DFT results

With PBEsol, we obtain for AlGaInPAs2 (Cm, No. 8) a mean atomic volume of 23.5 Å^3/atom.
Calculations on Ba3SiSe5 (I4/mcm, No. 140) with PBEsol yield a mean atomic volume of 29.0 Å^3/atom.